Calculations on a neutral Cu vacancy (site 2 of 4) in IrCu7 (P4/mmm) (32-atom cell) with PBEsol yield an average outward breathing displacement of the defect's nearest neighbours of -0.033 angstrom and a largest atomic shift in the host crystal of 0.070 angstrom.